Calculated properties

Q: What does AM05 give for tetragonal InAgAuCu (I-4m2)?
A: The density of electronic states g(E) within roughly 0.2 eV on either side of the Fermi level is 0.305 states/eV per atom and the mean Fermi velocity ⟨vF⟩ is 11.14 10⁵ m/s.

Q: What does r²SCAN give for tetragonal Sn2Ag5 (P4/mmm)?
A: The density of electronic states g(E) within roughly 0.2 eV on either side of the Fermi level is 0.315 states/eV per atom.

Task: estimate the PBEsol result for orthorhombic InCuMg2 (Cmmm).
Answer: density of electronic states g(E) within roughly 0.2 eV on either side of the Fermi level 0.289 states/eV per atom, mean Fermi velocity ⟨vF⟩ 10.13 10⁵ m/s, direction-averaged Drude plasma frequency 7.962 eV and direction-averaged ρλ 9.367 10⁻¹⁶ Ω m²

Task: estimate the WC result for orthorhombic PtIr5 (Cmmm) (+2% biaxial (001) strain at constant perpendicular cell length).
Answer: density of electronic states g(E) within roughly 0.2 eV on either side of the Fermi level 1.089 states/eV per atom

Task: estimate the PBEsol result for tetragonal WGe2 (I4/mmm).
Answer: density of electronic states g(E) within roughly 0.2 eV on either side of the Fermi level 0.285 states/eV per atom and mean Fermi velocity ⟨vF⟩ 4.589 10⁵ m/s

Task: estimate the BLYP result for cubic NbC (shear strain of +3.6% between the [110] and [001] directions).
Answer: density of electronic states g(E) within roughly 0.2 eV on either side of the Fermi level 0.398 states/eV per atom, mean Fermi velocity ⟨vF⟩ 7.442 10⁵ m/s, E(ε) − E(0) 7.568 meV atom⁻¹ and shear stress 5.861 GPa

Task: estimate the PBEsol+SOC result for orthorhombic PtW (Amm2).
Answer: density of electronic states g(E) within roughly 0.2 eV on either side of the Fermi level 0.579 states/eV per atom

Q: What does LDA give for TiNb2Ru5Al2 (P4/mmm)?
A: The density of electronic states g(E) within roughly 0.2 eV on either side of the Fermi level is 0.444 states/eV per atom.

Q: What does WC give for cubic Cu4NbCd (F-43m)?
A: The density of electronic states g(E) within roughly 0.2 eV on either side of the Fermi level is 0.917 states/eV per atom.

Q: What does r²SCAN give for tetragonal CdZnHf2 (P4/mmm) (lattice fixed to that of Hf2ZnIn)?
A: The density of electronic states g(E) within roughly 0.2 eV on either side of the Fermi level is 0.862 states/eV per atom, the mean Fermi velocity ⟨vF⟩ is 4.004 10⁵ m/s, the direction-averaged Drude plasma frequency is 5.046 eV, the free-carrier plasma energy in the ab plane is 5.534 eV, the c-axis Drude plasma frequency is 3.892 eV and the direction-averaged ρλ is 9.634 10⁻¹⁶ Ω m².

Q: What does vdW-DF-C09 give for orthorhombic PdTiGeSi (Pmn21)?
A: The density of electronic states g(E) within roughly 0.2 eV on either side of the Fermi level is 0.472 states/eV per atom.

Task: estimate the PBEsol result for hexagonal CuLuSi (P63mc).
Answer: density of electronic states g(E) within roughly 0.2 eV on either side of the Fermi level 0.196 states/eV per atom